First-principles data

compound & space group & case & method & result \\
\hline
MgBiO3 & R-3 & +1% biaxial strain in the (10-10) plane & DFT-HSE06 & lowest optical phonon at the zone centre (negative if imaginary) 97.17 cm⁻¹ \\
strontium orthogermanate & Fddd, #70 & - & DFT-PBEsol & lowest optical phonon at the zone centre (negative if imaginary) 68.72 cm⁻¹; mean lattice thermal conductivity at 300 K 4.928 W/(m K); mean lattice thermal conductivity at 300 K with a single isotope of each element 4.948 W/(m K) \\
BaPtAu$_{4}$ & Cmmm, #65 & - & DFT (LDA) & lowest optical phonon at the zone centre (negative if imaginary) 57.73 cm⁻¹ \\
ScInS$_{3}$ & P2$_{1}$/m, #11 & - & r²SCAN+D3(BJ) & lowest optical phonon at the zone centre (negative if imaginary) 27.90 cm⁻¹ \\
TiSb2Rh9 & P-3m1 & on the lattice of TiV2Rh9 & DFT-PBEsol & lowest optical phonon at the zone centre (negative if imaginary) 99.45 cm⁻¹ \\
Ti$_{2}$HfC$_{3}$ & Immm, #71 & - & PET-OMat-S (machine-learned potential) & lowest optical phonon at the zone centre (negative if imaginary) 199.5 cm⁻¹ \\
CsAgBr$_{2}$ & R$\bar{3}$m, #166 & - & DFT-r2SCAN & lowest optical phonon at the zone centre (negative if imaginary) 45.90 cm⁻¹; mean electronic relative permittivity 3.456; long-wavelength refractive index (mean over directions) 1.859; birefringence (extraordinary less ordinary index) -0.055 \\
Ba$_{4}$MgS$_{5}$ & R$\bar{3}$m, #166 & - & DFT-r2SCAN & lowest optical phonon at the zone centre (negative if imaginary) 44.48 cm⁻¹; mean electronic relative permittivity 4.680; long-wavelength refractive index (mean over directions) 2.163; birefringence (extraordinary less ordinary index) 0.006 \\
H$_{2}$InBr$_{5}$ & P1, #1 & - & r²SCAN+D3(BJ) & lowest optical phonon at the zone centre (negative if imaginary) 24.35 cm⁻¹ \\
V$_{6}$Mo & R$\bar{3}$, #148 & (0001) biaxial strain, ε = +1.5% & MACE-MPA-0 (machine-learned potential) & lowest optical phonon at the zone centre (negative if imaginary) 156.4 cm⁻¹ \\
B$_{5}$N$_{2}$P$_{2}$As & I$\bar{4}$m2, #119 & at a pressure of 7.5 GPa & DFT-PBEsol & lowest optical phonon at the zone centre (negative if imaginary) 172.2 cm⁻¹ \\
beta-silver cadmium iodide & I$\bar{4}$2m, #121 & (100) biaxial strain, ε = +2.4% & PET-OMat-S (machine-learned potential) & lowest optical phonon at the zone centre (negative if imaginary) 28.79 cm⁻¹ \\
Mg$_{2}$H$_{2}$O$_{3}$ & P$\bar{3}$m1, #164 & -3% uniaxial deformation along [11$\bar{2}$0] & rVV10 & lowest optical phonon at the zone centre (negative if imaginary) 139.5 cm⁻¹ \\
Na$_{4}$RaP$_{2}$ & R$\bar{3}$m, #166 & -1% uniaxial deformation along [1$\bar{1}$00] & DFT-HSE06 & lowest optical phonon at the zone centre (negative if imaginary) 56.14 cm⁻¹ \\
Mg$_{2}$GaPN$_{4}$ & Pmn2$_{1}$, #31 & (001) biaxial strain, ε = -1.6% & DFT-r2SCAN & lowest optical phonon at the zone centre (negative if imaginary) 156.5 cm⁻¹; mean electronic relative permittivity 4.317; long-wavelength refractive index (mean over directions) 2.078 \\
Mg$_{4}$SeTe$_{3}$ & I$\bar{4}$2m, #121 & - & DFT-PBEsol & lowest optical phonon at the zone centre (negative if imaginary) 54.59 cm⁻¹; mean electronic relative permittivity 5.460; long-wavelength refractive index (mean over directions) 2.337; birefringence (extraordinary less ordinary index) 0.004 \\